{"formula": "Os₂Al₃", "sg": "I4/mmm", "case": "suspended (001)-oriented film, 2.83 nm in thickness,, 20 atomic planes, Al termination top and bottom, bulk-truncated d12(Al–Os) = 1.26 Å, 300 K, I ∥ [010]", "xc": "r2SCAN", "remark": "not checked against measurements", "ballistic conductance per unit width for a Fermi level shift of -0.2 eV [G₀/nm]": 25.5, "ballistic conductance per unit width for a Fermi level shift of -0.1 eV [G₀/nm]": 21.5, "ballistic conductance per unit width for a Fermi level shift of +0.1 eV [G₀/nm]": 17.2, "ballistic conductance per unit width for a Fermi level shift of +0.2 eV [G₀/nm]": 15.7}
{"formula": "CuAl2", "sg": "I4/mcm", "case": "free-standing 3.11 nm thick (110) film, 29 atomic layers, both faces Al-terminated and cut 1.35 Å above the next Al layer, with 4.9 O atoms/nm² adsorbed in an ordered layer on the top face, 300 K, current along [1-1-1]", "xc": "PBEsol on rescaled r²SCAN geometries", "remark": "not checked against measurements", "ballistic conductance per unit width for a Fermi level shift of -0.2 eV [G₀/nm]": 25.1, "ballistic conductance per unit width for a Fermi level shift of -0.1 eV [G₀/nm]": 26.1, "ballistic conductance per unit width for a Fermi level shift of +0.1 eV [G₀/nm]": 24.9, "ballistic conductance per unit width for a Fermi level shift of +0.2 eV [G₀/nm]": 25.0}
{"formula": "tungsten monocarbide (WC)", "sg": "P-6m2", "case": "suspended (0001)-oriented film, 0.71 nm in thickness,, 5 atomic layers, W-terminated on both sides, ordered F adlayer of 6.8 atoms/nm² on the top surface, T = 300 K, transport along [1-100]", "xc": "PBEsol on rescaled r²SCAN geometries", "remark": "not checked against measurements", "ballistic Landauer conductance per width [G₀/nm]": 5.99, "ballistic conductance per unit area [×10¹⁵ S/m²]": 0.657, "area-normalized ballistic conductance relative to bulk": 2.17, "CRTA conductivity divided by the bulk value at identical τ": 1.54, "G_bal/G_bal,clean along the same crystal direction": 1.05}
{"formula": "Al₂Sc", "sg": "Fd-3m", "case": "suspended (100)-oriented film, 0.69 nm in thickness,, 7 atomic layers, Al-terminated on both faces, 300 K, current along the less conductive in-plane <110> axis", "xc": "r2SCAN", "remark": "not checked against measurements; the relaxation wasn't fully converged; magnetic here, unlike the bulk, perhaps spuriously; functionals differ widely on its moments", "ballistic conductance per unit width for a Fermi level shift of -0.2 eV [G₀/nm]": 3.83, "ballistic conductance per unit width for a Fermi level shift of -0.1 eV [G₀/nm]": 4.27, "ballistic conductance per unit width for a Fermi level shift of +0.1 eV [G₀/nm]": 2.42, "ballistic conductance per unit width for a Fermi level shift of +0.2 eV [G₀/nm]": 2.42}